Q: What does r2SCAN+rVV10 give for MnFeB3 (001) (No. 63) (8.8 Å slab)?
A: The density of electronic states g(E) within roughly 0.2 eV on either side of the Fermi level is 0.338 states/eV per atom, the electron spin polarization in an energy window around EF is -32.70 % and the maximum spin magnetic moment on a single atom is 2.937 Bohr magnetons.

Q: What does hybrid DFT (HSE06) give for Y6Bi3TeSe2 (010) (No. 12) (12.8 Å slab)?
A: The density of electronic states g(E) within roughly 0.2 eV on either side of the Fermi level is 0.417 states/eV per atom.